Calculated properties

NbW3Se8 (Pmm2), I(Se) (site 2 of 4), on 1 of 16 sublattice sites
functional: SG4
remark: doubtful: it includes the strain energy of another functional's geometry
substitution energy E_sub: 1.12 eV

Ga2AlAs3 (Cc), C(As) (site 3 of 3), on 1 of 24 sublattice sites
functional: DFT (PBEsol)
substitution energy E_sub: 2.34 eV

Ni3ZnSi2 (P6/mmm), Pd(Ni), on 1 of 18 sublattice sites
functional: DFT (PBEsol)
substitution energy E_sub: 0.22 eV

wurtz-stannite Ag2CdSiS4, Mg(Ag), on 1 of 8 sublattice sites
functional: DFT (PBEsol)
substitution energy E_sub: -0.90 eV